Simulation summary

According to r²SCAN on r²SCAN+rVV10 geometries, a free-standing HfO2 slab (parent phase: tetragonal P42/nmc, orientation: (101), cation layers: 6) (indexed with a = 3.6 Å, b = 3.6 Å, c = 5.2 Å, no adsorbates, Ba-doped in the second cation layer, 1 Ba on Hf sites and 1 O vacancy per 45 Å² cell) (remark: not checked against measurements; the doped film is only metastable) has a solution energy (taking up rock-salt BaO and giving off monoclinic HfO2) of 0.052 eV per Ba and a vacuum-level offset of the doped film minus that of the undoped film (dopant-side face relative to the opposite face) of -0.59 eV.